Computed values

Calculations on the (211) face of L10 ZnPd with r²SCAN yield a surface energy of 1.58 J/m^2.